First-principles data

With ωB97M-V//ωB97X-D3(BJ), we obtain for gaseous SnEt2Cl (name: chlorodiethyltin) a contribution of tin 5p atomic orbitals to the molecular orbital that loses an electron on vertical ionization of 50 %, a contribution of carbon 2p atomic orbitals to the molecular orbital that loses an electron on vertical ionization of 18 %, a contribution of tin 5s atomic orbitals to the molecular orbital that loses an electron on vertical ionization of 15 %, a contribution of chlorine 3p atomic orbitals to the molecular orbital that loses an electron on vertical ionization of 8 %, a contribution of hydrogen 1s atomic orbitals to the molecular orbital that loses an electron on vertical ionization of 4 % and a root-mean-square orbital radius r_rms of the electron removed by vertical ionization of 2.0 Å.
With ωB97M-V//ωB97X-D3(BJ), we obtain for gaseous SnEt (name: ethyltin) a contribution of tin 5p atomic orbitals to the molecular orbital that loses an electron on vertical ionization of 96 % and a root-mean-square orbital radius r_rms of the electron removed by vertical ionization of 1.9 Å.
Calculations on gaseous SnMe2Br (name: bromodimethyltin) with ωB97M-V//ωB97X-D3(BJ) yield a contribution of tin 5p atomic orbitals to the molecular orbital that loses an electron on vertical ionization of 48 %, a contribution of tin 5s atomic orbitals to the molecular orbital that loses an electron on vertical ionization of 17 %, a contribution of carbon 2p atomic orbitals to the molecular orbital that loses an electron on vertical ionization of 14 %, a contribution of bromine 4p atomic orbitals to the molecular orbital that loses an electron on vertical ionization of 12 %, a contribution of hydrogen 1s atomic orbitals to the molecular orbital that loses an electron on vertical ionization of 4 % and a root-mean-square orbital radius r_rms of the electron removed by vertical ionization of 2.0 Å.
With ωB97M-V//ωB97X-D3(BJ), we obtain for gaseous Sn(OMe) (name: methoxotin) a contribution of tin 5p atomic orbitals to the molecular orbital that loses an electron on vertical ionization of 94 % and a root-mean-square orbital radius r_rms of the electron removed by vertical ionization of 1.9 Å.
Calculations on gaseous SnH2Br (name: bromodihydridotin) with ωB97M-V//ωB97X-D3(BJ) yield a contribution of tin 5p atomic orbitals to the molecular orbital that loses an electron on vertical ionization of 54 %, a contribution of bromine 4p atomic orbitals to the molecular orbital that loses an electron on vertical ionization of 15 %, a contribution of tin 5s atomic orbitals to the molecular orbital that loses an electron on vertical ionization of 15 %, a contribution of hydrogen 1s atomic orbitals to the molecular orbital that loses an electron on vertical ionization of 12 % and a root-mean-square orbital radius r_rms of the electron removed by vertical ionization of 1.9 Å.
Calculations on gaseous SnHBr2 (name: dibromohydridotin) with ωB97M-V//ωB97X-D3(BJ) yield a contribution of tin 5p atomic orbitals to the molecular orbital that loses an electron on vertical ionization of 37 %, a contribution of bromine 4p atomic orbitals to the molecular orbital that loses an electron on vertical ionization of 30 %, a contribution of tin 5s atomic orbitals to the molecular orbital that loses an electron on vertical ionization of 20 %, a contribution of hydrogen 1s atomic orbitals to the molecular orbital that loses an electron on vertical ionization of 9 % and a root-mean-square orbital radius r_rms of the electron removed by vertical ionization of 2.1 Å.
Calculations on gaseous Sn(vinyl) (name: vinyltin) with ωB97M-V//ωB97X-D3(BJ) yield a contribution of tin 5p atomic orbitals to the molecular orbital that loses an electron on vertical ionization of 96 % and a root-mean-square orbital radius r_rms of the electron removed by vertical ionization of 1.9 Å.
With ωB97M-V//ωB97X-D3(BJ), we obtain for gaseous SnMe(NH2) (name: amido(methyl)tin) a contribution of tin 5p atomic orbitals to the molecular orbital that loses an electron on vertical ionization of 39 %, a contribution of carbon 2p atomic orbitals to the molecular orbital that loses an electron on vertical ionization of 25 %, a contribution of tin 5s atomic orbitals to the molecular orbital that loses an electron on vertical ionization of 24 %, a contribution of hydrogen 1s atomic orbitals to the molecular orbital that loses an electron on vertical ionization of 5 % and a root-mean-square orbital radius r_rms of the electron removed by vertical ionization of 1.9 Å.
With ωB97M-V//ωB97X-D3(BJ), we obtain for gaseous SnHF2 (name: difluorohydridotin) a contribution of tin 5p atomic orbitals to the molecular orbital that loses an electron on vertical ionization of 38 %, a contribution of tin 5s atomic orbitals to the molecular orbital that loses an electron on vertical ionization of 26 %, a contribution of fluorine 2p atomic orbitals to the molecular orbital that loses an electron on vertical ionization of 16 %, a contribution of hydrogen 1s atomic orbitals to the molecular orbital that loses an electron on vertical ionization of 15 %, a contribution from outside the free atoms' occupied shells to the orbital emptied by vertical ionisation of 5 % and a root-mean-square orbital radius r_rms of the electron removed by vertical ionization of 1.7 Å.
With ωB97M-V//ωB97X-D3(BJ), we obtain for gaseous SnMe3 (name: trimethyltin) a contribution of tin 5p atomic orbitals to the molecular orbital that loses an electron on vertical ionization of 60 %, a contribution of tin 5s atomic orbitals to the molecular orbital that loses an electron on vertical ionization of 14 %, a contribution of carbon 2p atomic orbitals to the molecular orbital that loses an electron on vertical ionization of 13 %, a contribution of hydrogen 1s atomic orbitals to the molecular orbital that loses an electron on vertical ionization of 7 % and a root-mean-square orbital radius r_rms of the electron removed by vertical ionization of 1.9 Å.
With ωB97M-V//ωB97X-D3(BJ), we obtain for gaseous SnMe(SiH3) (name: methyl(silyl)tin) a contribution of tin 5p atomic orbitals to the molecular orbital that loses an electron on vertical ionization of 48 %, a contribution of tin 5s atomic orbitals to the molecular orbital that loses an electron on vertical ionization of 17 %, a contribution of silicon 3p atomic orbitals to the molecular orbital that loses an electron on vertical ionization of 16 %, a contribution of hydrogen 1s atomic orbitals to the molecular orbital that loses an electron on vertical ionization of 8 %, a contribution of carbon 2p atomic orbitals to the molecular orbital that loses an electron on vertical ionization of 5 % and a contribution from outside the free atoms' occupied shells to the orbital emptied by vertical ionisation of 4 %.
Calculations on gaseous SnH2Me (name: dihydrido(methyl)tin) with ωB97M-V//ωB97X-D3(BJ) yield a contribution of tin 5p atomic orbitals to the molecular orbital that loses an electron on vertical ionization of 69 %, a contribution of tin 5s atomic orbitals to the molecular orbital that loses an electron on vertical ionization of 12 %, a contribution of hydrogen 1s atomic orbitals to the molecular orbital that loses an electron on vertical ionization of 10 %, a contribution of carbon 2p atomic orbitals to the molecular orbital that loses an electron on vertical ionization of 5 % and a root-mean-square orbital radius r_rms of the electron removed by vertical ionization of 1.8 Å.
With ωB97M-V//ωB97X-D3(BJ), we obtain for gaseous Sn(iPr)(NMe2)2 (name: bis(dimethylamido)(isopropyl)tin) a contribution of tin 5p atomic orbitals to the molecular orbital that loses an electron on vertical ionization of 33 %, a contribution of nitrogen 2p atomic orbitals to the molecular orbital that loses an electron on vertical ionization of 28 %, a contribution of tin 5s atomic orbitals to the molecular orbital that loses an electron on vertical ionization of 15 %, a contribution of carbon 2p atomic orbitals to the molecular orbital that loses an electron on vertical ionization of 12 %, a contribution of hydrogen 1s atomic orbitals to the molecular orbital that loses an electron on vertical ionization of 7 % and a root-mean-square orbital radius r_rms of the electron removed by vertical ionization of 2.2 Å.
Calculations on gaseous SnH2(iPr) (name: dihydrido(isopropyl)tin) with ωB97M-V//ωB97X-D3(BJ) yield a contribution of tin 5p atomic orbitals to the molecular orbital that loses an electron on vertical ionization of 69 %, a contribution of tin 5s atomic orbitals to the molecular orbital that loses an electron on vertical ionization of 10 %, a contribution of carbon 2p atomic orbitals to the molecular orbital that loses an electron on vertical ionization of 9 %, a contribution of hydrogen 1s atomic orbitals to the molecular orbital that loses an electron on vertical ionization of 9 % and a root-mean-square orbital radius r_rms of the electron removed by vertical ionization of 1.9 Å.